monoclinic Na3BI6 (space group C2/m); r2SCAN meta-GGA; E_f: -0.90 eV/atom
orthorhombic Fe3MnBi2BaKO10 (space group Imm2); r2SCAN meta-GGA; E_f: -1.79 eV/atom
monoclinic WMg3P4 (space group C2/c); r²SCAN+rVV10; E_f: -0.37 eV/atom
orthorhombic BeHg3S4 (space group Pmn21); r²SCAN+rVV10; E_f: -0.44 eV/atom
orthorhombic Cu4Y3 (space group Immm); MS2; E_f: -0.21 eV/atom
monoclinic Sn5In2V3 (space group C2/m); r2SCAN meta-GGA; E_f: -0.04 eV/atom
LaTa2NbN6 (space group P-1); r²SCAN+rVV10; E_f: -1.44 eV/atom
monoclinic GaB (space group C2/m); r2SCAN meta-GGA; E_f: 0.16 eV/atom